| crystal | symmetry | case | method | result | lab value |
|---|---|---|---|---|---|
| brookite TiO2 | Pbca, No. 61 | - | RPBE | directionally averaged hole effective mass (harmonic mean) 1.499 m_e | TiO2 (anatase, I41/amd): hole mass 0.8 m_e |
| In2Al4N3Sb3 | P3m1, No. 156 | at 6 GPa | r²SCAN+rVV10 | unit-cell edge length a 3.151 angstrom; c-axis length 24.22 angstrom; density ρ 5.938 g/cc; avg. NN distance r_NN 2.227 angstrom; shortest Sb–neighbor distance in the first coordination shell 2.768 angstrom; longest Sb–neighbour distance in the first coordination sphere 3.151 angstrom | - |
| PbSiCl6 | C2, No. 5 | +2.4% uniaxial strain parallel to [100] | RPBE+D3 | directionally averaged hole effective mass (harmonic mean) 2.503 m_e | - |
| beta-GaS | P63/mmc | +4.5% biaxial strain in the (0001) plane, other dimensions held | HSE06@PBE | calculated minimum direct band gap 1.583 eV | unstrained GaS (hexagonal, P63/mmc): smallest direct gap 3.05 eV |
| GeBiSbTe4 | - | nanosheet, +1% equibiaxial in-plane strain | GGA-PBE | calculated E_gap 0.25 eV | - |
| TiCrB | P-62m, No. 189 | - | rev-vdW-DF2 | DOS near E_F (about ±0.2 eV) 0.814 states/eV per atom; spin polarisation near the Fermi level 45.57 %; largest on-site spin moment 0.790 μ_B | - |
| Mg2SSe | P-4m2, No. 115 | - | RPBE+D3 | atomic volume 24.2 Å³ per atom | - |
| Hf2Nb2VC5 | R3m, No. 160 | at 1.5 GPa | GGA-PBEsol | unit-cell edge length a 3.149 angstrom; c-axis length 38.28 angstrom; density ρ 9.907 g/cc; avg. NN distance r_NN 2.205 angstrom; shortest V–neighbor distance in the first coordination shell 2.129 angstrom; longest V–neighbour distance in the first coordination sphere 2.148 angstrom | - |